formula, symmetry, system, functional, DOS within ~0.4 eV of EF [states/eV per atom], largest local spin magnetic moment μ_spin [μ_B], MCA energy (positive for easy-axis anisotropy) [meV atom⁻¹], uniaxial magnetocrystalline anisotropy constant Ku (positive for easy axis) [MJ/m³], orbital magnetic moment of the most magnetic element [μ_B], E_strain [meV atom⁻¹]
FeIr2Zn, P4/mmm, "(001) biaxial strain, ε = +3%", PBEsol, 0.879, 2.497, -0.891, -10.70, 0.090, 14.43